Calculated properties

DFT-r2SCAN gives Mo7Ti [Cmmm] a D(E) averaged from about 0.2 eV below to about 0.2 eV above E_F of 0.470 states/eV per atom.

DFT-HSE06 predicts that Fe4Cs2Se3S [Amm2] has a D(E) averaged from about 0.2 eV below to about 0.2 eV above E_F of 0.253 states/eV per atom.

AK13 predicts that SnLi2RbCsSe4 [P2] (remark: doubtful) has an electron band mass of 1.45 m₀.

OFR2 predicts that RhPb2 [Fm-3m] has a D(E) averaged from about 0.2 eV below to about 0.2 eV above E_F of 0.498 states/eV per atom and an average v_F of 7.451 10⁵ m/s.

DFT-HSE06 gives Hf2Si [I4/mcm] a D(E) averaged from about 0.2 eV below to about 0.2 eV above E_F of 0.338 states/eV per atom.

DFT-HSE06 gives Mn2AlB2 MAB phase [Cmmm] (+1% uniaxial strain along [100]) a net magnetization of 0.20 Bohr magnetons per atom.

DFT-PBEsol gives V3TiZr2O2 [Imm2] an average volume per atom of 13.3 Å³ per atom.

DFT-HSE06 predicts that RaMgPH [P3m1] (+1% biaxial strain in the (0001) plane, other dimensions held) has a theoretical band gap E_g of 2.65 eV.